Cd1 Hg1 Te3 Zn1 (space group I4mm), at 1 GPa
functional: DFT (PBEsol)
lattice parameter a: 4.144 angstrom
cell parameter along the c axis: 17.60 angstrom
mass per unit volume: 8.366 g/cc
mean distance to the closest neighbouring atom: 2.867 angstrom

Cu3 F1 S3 Te1 (space group R3m)
functional: DFT (PBEsol)
lattice parameter a: 7.139 angstrom
cell parameter along the c axis: 9.802 angstrom
mass per unit volume: 4.990 g/cc
mean distance to the closest neighbouring atom: 2.228 angstrom

Mn2 Ti7 (space group C2/m)
functional: r2SCAN meta-GGA
lattice parameter a: 10.08 angstrom
lattice constant b: 3.040 angstrom
cell parameter along the c axis: 9.598 angstrom
mass per unit volume: 5.315 g/cc
mean distance to the closest neighbouring atom: 2.526 angstrom
conventional unit-cell parameter β: 109.0 degrees

Ga8Se5S3 (space group P3m1), at 0.5 GPa
functional: HSE06+D3
lattice parameter a: 3.685 angstrom
cell parameter along the c axis: 31.86 angstrom
mass per unit volume: 4.649 g/cc
mean distance to the closest neighbouring atom: 2.405 angstrom
distance from gallium to the closest atom in its first coordination shell: 2.356 angstrom
longest Ga–X distance (X = first-shell neighbor): 2.452 angstrom

Hg1 S1 Se1 Zn1 (space group R3m), +3% biaxial strain in the (0001) plane
functional: DFT (PBEsol)
lattice parameter a: 4.154 angstrom
cell parameter along the c axis: 19.83 angstrom
mass per unit volume: 6.339 g/cc
mean distance to the closest neighbouring atom: 2.467 angstrom
distance from mercury to the closest atom in its first coordination shell: 2.527 angstrom
longest Hg–X distance (X = first-shell neighbor): 2.624 angstrom

Al1 Ga1 Ni3 Zn2 (space group C2/m), -2.4% biaxial strain in the (010) plane
functional: r2SCAN meta-GGA
lattice parameter a: 5.515 angstrom
lattice constant b: 8.132 angstrom
cell parameter along the c axis: 4.795 angstrom
mass per unit volume: 7.596 g/cc
mean distance to the closest neighbouring atom: 2.399 angstrom
distance from zinc to the closest atom in its first coordination shell: 2.397 angstrom

Br1 P1 Pb1 Sr1 (space group R3m)
functional: r2SCAN+rVV10
lattice parameter a: 4.248 angstrom
cell parameter along the c axis: 23.68 angstrom
mass per unit volume: 5.460 g/cc
mean distance to the closest neighbouring atom: 2.947 angstrom
distance from phosphorus to the closest atom in its first coordination shell: 2.841 angstrom
longest P–X distance (X = first-shell neighbor): 3.026 angstrom

Ba2Ag4Sn3P (space group P-4m2)
functional: r2SCAN meta-GGA
lattice parameter a: 4.819 angstrom
cell parameter along the c axis: 11.09 angstrom
mass per unit volume: 7.046 g/cc
mean distance to the closest neighbouring atom: 2.941 angstrom
distance from silver to the closest atom in its first coordination shell: 2.750 angstrom
longest Ag–X distance (X = first-shell neighbor): 2.803 angstrom